According to r2SCAN, Bi2 La1 Li3 in P-3m1 has a harmonic vibrational heat capacity per unit volume at 298 K calculated with r2SCAN of 1.56 MJ/(m³·K).